Compound  Space group  Case  Method  Calculated bandgap energy [eV]
Sc4SbS4  I4/m  -  SCAN  0.00
Au2GeSe3  Cc  -  HSE06 hybrid DFT  1.49
Cd2 S4 Se1 Zn3  I-4m2  -  vdW-DF2  0.72
Sc2InYN4  Cmmm  -  M06  2.52
MgIn2Se2S2  P1  -  r2SCAN meta-GGA  2.06
Pd1 V2  Fd-3m  -  HSE12+SOC  0.00
CrCuTe4  P2/m  on the lattice of CrAuTe4  HSE06 hybrid DFT  0.00
RbCaSbI6  P312  -  HSE06 hybrid DFT  3.23